formula, symmetry, case, functional, remark, k_stretch(N–P) for the nearest P [eV/Å²], N–In stretching force constant for the 2 nearest In neighbors [eV/Å²]
zinc-blende indium phosphide, F-43m, "interstitial N atom (N_i), uncharged, spin magnetic moment 1 μB", HSE06, "from a small supercell, whose images affect the defect strongly; rough, as an atom is too loosely held to be harmonic", 31.9, 7.8